Computed values

Crystal & System & Method & Remark & Lowest-energy charge state with the Fermi level at the valence-band maximum of orthorhombic HfO2 [e] & Favored charge state at E_F = E_C of orthorhombic HfO2 [e] \\
\hline
O interstitial (O_i) near the interface, o-HfO2(100) on a-SiO2 & 6.2 Å into the amorphous SiO2 from interface 2, bonded to 2 Si at charge 0, bonded to 2 Si at charge -2 & DFT (r2SCAN) & one site in one model; shallow levels aren't counted; its depth differs with its charge & 0.00 & -2 \\